{"compound": "CsScBiH", "space_group": "P3m1", "method": "DFT-r2SCAN", "remark": "doubtful", "hole effective mass mh* harmonically averaged over directions [m0]": 2.248}
{"compound": "rhombohedral AlRhF₆", "space_group": "R3̄", "method": "DFT-r2SCAN", "remark": "doubtful", "hole effective mass mh* harmonically averaged over directions [m0]": 6.192}
{"compound": "tetragonal ordered RbMgAs₀.₅Sb₀.₅", "space_group": "P4mm", "method": "DFT-r2SCAN", "hole effective mass mh* harmonically averaged over directions [m0]": 0.563}
{"compound": "orthorhombic ordered Cd₀.₂₅Hg₀.₂₅Zn₀.₅Te", "space_group": "Amm2", "method": "MVS", "hole effective mass mh* harmonically averaged over directions [m0]": 0.290}
{"compound": "monoclinic Cu₂CdSiSe₂Te₂", "space_group": "C2", "method": "DFT-PBEsol", "hole effective mass mh* harmonically averaged over directions [m0]": 0.131, "Hill-averaged shear modulus GH [GPa]": 24.14, "E_VRH [GPa]": 64.13, "Voigt-Reuss-Hill Poisson ratio ν_VRH": 0.329, "longitudinal wave velocity of the polycrystalline aggregate [km/s]": 4.046}
{"compound": "MgLaNS", "space_group": "R3m", "method": "WC", "remark": "doubtful", "hole effective mass mh* harmonically averaged over directions [m0]": 0.953}
{"compound": "tetragonal Mg₂CuAlSe₄", "space_group": "I4̄2m", "method": "PBEsol+D3", "hole effective mass mh* harmonically averaged over directions [m0]": 0.634}
{"compound": "monoclinic AgHg₂InSe₃S", "space_group": "Cm", "method": "HISS+SOC", "hole effective mass mh* harmonically averaged over directions [m0]": 0.222, "ΔE_mix vs. Cm AgHg₂InS₄ and Cm AgHg₂InSe₄ [meV/atom]": 13.89}
{"compound": "cubic BaRaCaWO₆", "space_group": "F4̄3m", "method": "DFT-PBEsol", "remark": "doubtful", "hole effective mass mh* harmonically averaged over directions [m0]": 2.047}
{"compound": "Hf3SSe5", "space_group": "P31m", "method": "SCAN", "hole effective mass mh* harmonically averaged over directions [m0]": 0.288}
{"compound": "tetragonal Ba₂Mg₂P₂O", "space_group": "I4/mmm", "method": "GAM", "hole effective mass mh* harmonically averaged over directions [m0]": 0.640, "Hill-averaged shear modulus GH [GPa]": 29.23, "E_VRH [GPa]": 68.65, "C11 [GPa]": 95.10, "C12 [GPa]": 38.19}
{"compound": "CsAgO2", "space_group": "C2/c", "method": "AK13", "remark": "doubtful", "hole effective mass mh* harmonically averaged over directions [m0]": 3.309}
{"compound": "cubic CsKHgTe", "space_group": "F4̄3m", "method": "mBJ", "hole effective mass mh* harmonically averaged over directions [m0]": 1.038}
{"compound": "monoclinic Bi₃SbS₄Te₂", "space_group": "Pm", "method": "optB86b-vdW", "remark": "doubtful", "hole effective mass mh* harmonically averaged over directions [m0]": 0.814}
{"compound": "cubic Sr₃SnSe₄", "space_group": "Pm3̄m", "method": "DFT (LDA)", "hole effective mass mh* harmonically averaged over directions [m0]": 0.045, "Hill-averaged shear modulus GH [GPa]": 28.89, "E_VRH [GPa]": 72.98, "maximum zone-centre vibrational frequency of the computational cell [cm^-1]": 165.8, "Voigt-Reuss-Hill Poisson ratio ν_VRH": 0.263, "longitudinal wave velocity of the polycrystalline aggregate [km/s]": 4.188}
{"compound": "tetragonal Rb₂PdCl₄", "space_group": "P4/mmm", "system": "in the K₂PdCl₄ lattice", "method": "AM05", "remark": "doubtful", "hole effective mass mh* harmonically averaged over directions [m0]": 2.930}
{"compound": "orthorhombic ordered MgS₀.₂Se₀.₈", "space_group": "Immm", "method": "WC", "hole effective mass mh* harmonically averaged over directions [m0]": 0.574}
{"compound": "rhombohedral Ca₂CdSO₆", "space_group": "R3̄", "method": "r²SCAN+D3(BJ)-ATM", "hole effective mass mh* harmonically averaged over directions [m0]": 2.465}
{"compound": "Ca2Y2AgAuSe2Te4", "space_group": "Amm2", "method": "DFT-PBEsol", "hole effective mass mh* harmonically averaged over directions [m0]": 0.260, "Hill-averaged shear modulus GH [GPa]": 24.48, "E_VRH [GPa]": 63.26, "Voigt-Reuss-Hill Poisson ratio ν_VRH": 0.292, "longitudinal wave velocity of the polycrystalline aggregate [km/s]": 3.579}
{"compound": "monoclinic ordered SrZr₀.₅Ti₀.₅O₃", "space_group": "Pm", "method": "DFT-PBEsol", "hole effective mass mh* harmonically averaged over directions [m0]": 2.898, "Hill-averaged shear modulus GH [GPa]": 31.71, "E_VRH [GPa]": 83.69, "maximum zone-centre vibrational frequency of the computational cell [cm^-1]": 824.5, "ΔE_mix vs. P21/m SrTiO₃ and P21/m SrZrO₃ [meV/atom]": 7.616, "Voigt-Reuss-Hill Poisson ratio ν_VRH": 0.320}
{"compound": "RbLiI2", "space_group": "Cmcm", "method": "DFT (LDA)", "remark": "doubtful", "hole effective mass mh* harmonically averaged over directions [m0]": 0.733}
{"compound": "CaMnBr5Cl", "space_group": "P1", "method": "r²SCAN+rVV10", "remark": "doubtful", "hole effective mass mh* harmonically averaged over directions [m0]": 1.785}
{"compound": "monoclinic ordered In₀.₅Al₀.₅Te", "space_group": "C2/m", "method": "DFT-r2SCAN", "hole effective mass mh* harmonically averaged over directions [m0]": 0.799}
{"compound": "monoclinic AgMgCuSe₂", "space_group": "P2/c", "method": "DFT-PBEsol", "hole effective mass mh* harmonically averaged over directions [m0]": 0.484}
{"compound": "cubic Li₆OTe₂", "space_group": "Fm3̄m", "method": "DFT-r2SCAN", "hole effective mass mh* harmonically averaged over directions [m0]": 0.403}
{"compound": "SnHfSi2O7", "space_group": "C2", "method": "optB88-vdW", "remark": "doubtful", "hole effective mass mh* harmonically averaged over directions [m0]": 1.808}
{"compound": "Bi2Sb2SSeTe4", "space_group": "Cm", "method": "r²SCAN+D3(BJ)", "hole effective mass mh* harmonically averaged over directions [m0]": 0.237, "maximum zone-centre vibrational frequency of the computational cell [cm^-1]": 220.3, "ΔE_mix vs. Cm Sb₄SSeTe₄ and Cm Bi₄SSeTe₄ [meV/atom]": -1.783}
{"compound": "orthorhombic ordered GaP₀.₅As₀.₂₅Sb₀.₂₅", "space_group": "Pmm2", "method": "DFT-r2SCAN", "remark": "doubtful", "hole effective mass mh* harmonically averaged over directions [m0]": 0.162}
{"compound": "monoclinic MgCd₂Zn₃Se₆", "space_group": "Cm", "method": "DFT-PBEsol", "hole effective mass mh* harmonically averaged over directions [m0]": 0.255, "Hill-averaged shear modulus GH [GPa]": 20.25, "E_VRH [GPa]": 54.21, "Voigt-Reuss-Hill Poisson ratio ν_VRH": 0.339, "longitudinal wave velocity of the polycrystalline aggregate [km/s]": 4.025}
{"compound": "Ba6SSe3Te2", "space_group": "C2/m", "method": "vdW-DF-C09", "hole effective mass mh* harmonically averaged over directions [m0]": 0.453}
{"compound": "KLi2SeCl", "space_group": "I4mm", "method": "DFT-r2SCAN", "hole effective mass mh* harmonically averaged over directions [m0]": 1.549}
{"compound": "NaLiS", "space_group": "P4/nmm", "method": "DFT-PBEsol", "remark": "doubtful", "hole effective mass mh* harmonically averaged over directions [m0]": 0.752}